DFT results

Ga replacing Hf near the interface of an amorphous HfO2 layer on amorphous InGaZn4O7, at a depth of 1.2 Å in amorphous HfO2 from interface 2, 6-fold coordinated by O; HSE06 (remark: one site in one model; a metastable level; not converged with the cell's size; this method missed its lab check; includes rebonding); vertical level above valence band of amorphous InGaZn4O7 (charge 0 to -1) 2.61 eV; relaxation energy after the vertical transition (charge 0 to -1) 1.60 eV; mass-weighted displacement ΔQ between the charge states (0/-1) 10.5 amu^½ Å